First-principles data

When the reaction O-AlEt2* + H2O → O-AlEt(OH)* + C2H6 (co-reactant's ligand exchange; following O-H* + AlEt3 → O-AlEt2* + C2H6; the grafted Al is bonded to one O and one OH of the surface) on amorphous Ta2O5 with 4.7 OH per nm² (1.27 nm² cell) is calculated with transition-state theory on RPBE//r2SCAN+rVV10 (remark: r2SCAN+rVV10 missed its lab check on barriers; a lower path may exist; one patch of a glass that a learned potential made), the log10 of the number of barrier crossings per second per free site from the gas at 1 Torr, 100 °C is -6.4, the log10 of the number of barrier crossings per second per free site from the gas at 1 Torr, 200 °C is -4.6, the log10 of the number of barrier crossings per second per free site from the gas at 1 Torr, 300 °C is -3.5, the log10 of the number of barrier crossings per second per free site from the gas at 1 Torr, 400 °C is -2.6 and the log10(k/s⁻¹) from the adsorbed state at 100 °C is 2.4.